DFT results

At the PBEsol level, a kink in the A-type step on the (111) surface of Ir in Fm-3m (calculated on vicinal (659) with 8.9 Å wide terraces and a kink–kink distance of 9.5 Å, no reconstruction) shows a kink relaxation energy (unrelaxed minus relaxed) of 90 meV and a number of missing neighbors within 3.25 Å per kink, in excess of those of the straight step of 1.